Task: estimate the r²SCAN result for hexagonal Al<sub>8</sub>Zn<sub>9</sub>Na<sub>2</sub> (space group No. 194).
Answer: energy width of the hyperbolic regime 0.00 eV, C* value in CIELAB colour space 0.0, lightness L* 92, a* (CIE 1976 L*a*b*) 0.00, b* color value (+ yellow, − blue) 0.0 and plasma energy (minimum over polarisation directions) 3.33 eV